Task: estimate the PBEsol on r2SCAN+rVV10 geometries result for SrHfO3 (perovskite, 8 f.u. cell, 1 Cd in place of Sr) (equilibrium P-4m2 lattice, pseudocubic axes a, b, c from shortest to longest) (remark: not checked against measurements).
Answer: average strontium Born charge along a 2.49 e, mean strontium dynamical effective charge along the b axis 2.49 e, average c-axis Born charge of strontium 2.61 e, average cadmium Born charge along a 2.33 e, mean cadmium dynamical effective charge along the b axis 2.33 e and average c-axis Born charge of cadmium 2.74 e

Task: estimate the PBEsol on r2SCAN+rVV10 geometries result for perovskite SrZrO3 with 1 substitutional Y_Zr and 1 interstitial H in 8 formula units (zero-stress geometry in P1, lowest-energy atomic arrangement found, axes chosen so that apc ≤ bpc ≤ cpc) (remark: not checked against measurements).
Answer: average strontium Born charge along a 2.41 e, mean strontium dynamical effective charge along the b axis 2.54 e, average c-axis Born charge of strontium 2.51 e, average zirconium Born charge along a 5.86 e, mean zirconium dynamical effective charge along the b axis 5.65 e and average c-axis Born charge of zirconium 5.82 e

Q: What does PBEsol on r2SCAN+rVV10 geometries give for SrTiO3 (perovskite, 8 f.u. cell, 4 Ba in place of Sr) (one quasi-random cell, (111) film at 0% biaxial strain, space group Cc, pseudocubic axes a ≤ b ≤ c) (remark: not checked against measurements; for one orientation of the dopants)?
A: The average strontium Born charge along a is 2.58 e, the mean strontium dynamical effective charge along the b axis is 2.59 e, the average c-axis Born charge of strontium is 2.59 e, the average barium Born charge along a is 2.77 e, the mean barium dynamical effective charge along the b axis is 2.77 e and the average c-axis Born charge of barium is 2.77 e.